Computed values

crystal, space group, method, remark, ΔE_mix vs. P63mc InP and P63mc AlP [meV per atom]
AlInP₂, "Cm, monoclinic", DFT (PBEsol), doubtful: it includes the strain energy of another functional's geometry, 0.227